At the r2SCAN level, the (111) surface of cubic Mg₂PtGa in Fm3̄m shows a surface energy of 0.72 J/m2.

At the r2SCAN level, triclinic CaAlCrO₄ in P1̄ shows a volume of 10.8 Å³/atom.

At the r2SCAN+rVV10 level, hexagonal SrPdAs in P6₃/mmc shows a volume of 23.4 Å³/atom.

According to HSE06, tetragonal CsKLi₄Se₂S in P4/nmm has a net magnetic moment of 0.00 μB/atom.

At the r2SCAN level, trigonal KSc₁₂Hf₆C₈N₇Cl₆ in P31m shows a shear modulus of 49 GPa and a Young's modulus of 123 GPa.

According to r2SCAN+U, CsTiO2 in I-42d has a largest atomic moment of 0.59 μB, a magnetisation of 0.00 T and a lead of parallel spins over the best other order of -5 meV per magnetic atom.

According to r2SCAN+rVV10, triclinic MgAl₆TcSi₁₆O₄₀(O₂)₄ in P1 has a density of 2.83 g/cm³, an energy above competing phases of 135 meV/atom and a cohesive energy of 6.19 eV/atom.

At the r2SCAN+rVV10 level, rhombohedral CuTaW₃Mo₃S₁₄ in R3 shows a density of 6.39 g/cm³, an energy above competing phases of 5 meV/atom and a cohesive energy of 5.44 eV/atom.

At the r2SCAN level, cubic Ag₁₂RuO₄(PO₄)₃ in F23 shows a formation energy of -1.00 eV/atom.

At the r2SCAN level, the (061) surface of orthorhombic SrCu₂Si in Cmcm shows a surface energy of 0.93 J/m2.

At the r2SCAN+U+rVV10 level, the (110) surface of tetragonal CuSiO₃ in P4/mbm shows a surface energy of 0.19 J/m2.

According to r2SCAN+rVV10, the (0001) surface of rhombohedral Bi₅Te₄Se₂Cl₂ in R3̄m has a surface energy of 0.11 J/m2.

At the r2SCAN level, the (10-10) surface of wurtzite BeSe in P63mc shows a surface energy of 0.51 J/m2.

According to r2SCAN+rVV10, the (101) surface of orthorhombic NaLi₃TiTeSe₃ in Pnma has a surface energy of 0.38 J/m2.

According to r2SCAN, the (21-31) surface of RbIn3Ta3WO12 in R-3m (remark: perhaps lowered by a distortion) has a surface energy of 0.82 J/m2.

According to r2SCAN, monoclinic CaGdGaHfO₆ in Pc has a formation energy of -3.27 eV/atom.

At the r2SCAN+rVV10, with faces that a learned potential relaxed and DFT didn't level, tetragonal Cu₂₉S₄ in P4mm shows a formation energy of a 5 nm particle, from slabs that a learned potential relaxed and DFT didn't of 0.055 eV per atom.

At the HSE06 level, trigonal CaMg₂P₂ in P3̄m1 shows a complexity factor of the holes in HSE06 of 1.4, a hole mass in HSE06, in the lightest direction of 0.23 mₑ, a hole mass in HSE06, in the heaviest direction of 1.13 mₑ, a least vertical distance from the holes' band to the next, near its edge, in HSE06 of 0.05 eV, an assured complexity factor of the holes in HSE06 of 1.4 and an assured density-of-states mass of the holes in HSE06 of 0.61 mₑ.

According to r2SCAN, HfVO4 in Cmmm has a shear modulus of 117 GPa and a Young's modulus of 303 GPa.

At the r2SCAN+rVV10 level, orthorhombic MgZnAs₂ in Pca2₁ shows a net magnetic moment of 0.00 μB/atom.

According to r2SCAN, tetragonal KMgMnAs₂ in I4̄m2 has a density of 3.58 g/cm³, an energy above competing phases of 62 meV/atom, a cohesive energy of 2.95 eV/atom and a states at Fermi level of 0.26 per eV per atom.

According to a learned potential, on a structure that the potential relaxed and DFT didn't, rhombohedral NaW₆Te₈ in R3̄ has a volume by a learned potential, on a structure that it relaxed and DFT didn't of 24.54 Å³ per atom, a formation energy by a learned potential, on a structure that it relaxed and DFT didn't of -0.145 eV per atom and an energy above rivals by a learned potential, on a structure that it relaxed and DFT didn't of 75 meV per atom.

At the r2SCAN level, Mg2SeS in P-6m2 shows a volume of 19.0 Å³/atom.

At the r2SCAN level, tetragonal Nd₂ZnO₄ in P4₂/ncm shows a density of 7.32 g/cm³ and an energy above competing phases of 78 meV/atom.